First-principles data

Calculations on W_Ta in Ba2LaTaO6 (P21/c) (at the defect's most favorable μ limit) with r2SCAN with HSE06 band edges (remark: further charges may be stable) yield a ΔEf(q = +1) with the Fermi energy at the VBM of -3.37 eV, a ΔEf(q = 0) with the Fermi energy at the VBM of 0.64 eV, a ΔEf(q = -1) with the Fermi energy at the VBM of 5.07 eV, a ΔEf(q = -2) with the Fermi energy at the VBM of 9.79 eV and a ΔEf(q = -3) with the Fermi energy at the VBM of 15.77 eV.